compound, space group, case, method, calculated band gap [eV]
YCsTe₃O₈, R-3, with r2SCAN cell and atomic positions, G₀W₀@r2SCAN, 5.35